Calculated properties

Q: What does r2SCAN give for In₃Ga₄P₆As (R3m) (+3% (0001) biaxial strain, out-of-plane dimension fixed)?
A: The ΔE vs. the undeformed cell is 21.86 meV per atom and the mean in-plane stress σ∥ (positive = tensile) is 4.751 GPa.

Task: estimate the AM05 result for BaSrAgBi (F-43m) (ε_biax = +4.5% in the (111) plane).
Answer: ΔE vs. the undeformed cell 22.83 meV per atom and mean in-plane stress σ∥ (positive = tensile) 2.316 GPa